Cs4CuO4 (space group P-421c, no. 114) by r²SCAN → ΔH_f -1.03 eV atom⁻¹